Calculated properties

Ag4Zn2Si2Se5S3 (P1) by PET-OMAD-S (machine-learned potential) -> Hill-averaged shear modulus GH 18.68 GPa, VRH-averaged elastic modulus E 50.76 GPa, highest Γ-point phonon frequency of the simulation cell 485.0 1/cm, energy relative to the composition-weighted average of Ag2ZnSiS4 and Ag2ZnSiSe4 in their Pc forms -1.426 meV per atom, Hill-averaged Poisson ratio 0.358, vL (polycrystal) 4.040 km/s